First-principles data

Within HSE06-D3(BJ), the band of the Si-O stretch of OH bonded to Hf and Si (one mode per cell) at the reacting site before the step O-HfCl3* + H2 → O-HfHCl2* + HCl (earlier: HfCl4 binds at O-H and loses Cl as HCl) on α-cristobalite SiO2(101) with 4.9 single silanols per nm² (1.6 nm² cell) (remark: such values missed their lab check in r2SCAN+rVV10; less sure, as it couples to atoms that were held) is found to have a harmonic vibrational wavenumber ν̃ of 838 cm-1.
The band of the O-H stretch of hydrogen-bonded OH bonded to Si (one mode per cell) at the reacting site after the step O-SiH3* + H2O → O-SiH2(OH)* + H2 (earlier: SiH3(NiPr2) binds at O-H and loses NiPr2 as HNiPr2) on OH-terminated amorphous InGaZnO4 (6.9 OH nm⁻²) (cell area 1.2 nm²) was studied in rev-vdW-DF2 (remark: such values missed their lab check in r2SCAN+rVV10; one small patch, and a learned potential made the glass; the product may have lower forms), where its harmonic vibrational wavenumber ν̃ equals 2951 cm-1.